## KHI2 (Pmmn)
r2SCANh results
calculated bandgap energy: 4.75 eV

## vanadium(II) selenide (VSe) (P6_3/mmc)
Boltzmann equation in r2SCAN results
remark: without scattering by spins
anisotropy factor κ_lat(max)/κ_lat(min) at room temperature from the BTE with the r2SCAN meta-GGA: 1.56
lowest directional κ_L at room temperature (r2SCAN, phonon BTE): 15.30 W/(m·K)
lattice thermal conductivity (κ_xx + κ_yy + κ_zz)/3 at room temperature in r2SCAN: 18.2 W/(m·K)

## Ca3Sc4O8 (Cmcm)
r2SCAN meta-GGA results
plasma energy (minimum over polarisation directions): 0.90 eV
ω_p,mid/ω_p,max (principal values): 0.96
solar absorption efficiency of a flat surface: 58 %
daylight transmittance at a film thickness of 10 nm: 93 %
plasmonic quality factor −ε_1/ε_2 at 633 nm: 0.51
reflectivity at 633 nm: 35 %

## aluminum orthoniobate (AlNbO4) (I4_1md)
HSE06 hybrid DFT results
calculated E_g (direct): 3.76 eV
calculated electronic band gap E_g with SOC included: 3.76 eV
density: 4.97 g cm⁻³
energy relative to the most stable decomposition products: 77 meV/atom

## Cr4O5S (P321)
r2SCAN+U results
net spin moment: 0.00 μB/atom

## As2TeSe2 (R-3m)
HSE06+D3 results
net spin moment: 0.00 μB/atom

## HgSe (Pnma)
r2SCAN meta-GGA results
bulk modulus B: 17 GPa
observed: HgSe (zincblende, F-43m): bulk modulus 50 GPa

## Zr3BSe2 (P6_3/mmc)
r2SCAN meta-GGA results
formation enthalpy: -1.36 eV per atom

## B2 TaMo, (210)-oriented surface
r2SCAN meta-GGA results
electron work function: 4.06 eV

## AsP7 (Pm)
HSE06 hybrid DFT results
formation enthalpy: 0.02 eV per atom

## Sr3SnI2 (C2/m)
r2SCAN+rVV10 results
net spin moment: 0.00 μB/atom

## GdAgTi2O6 (Cmc2_1)
HSE06 hybrid DFT results
calculated E_g (direct): 3.95 eV
calculated electronic band gap E_g with SOC included: 3.70 eV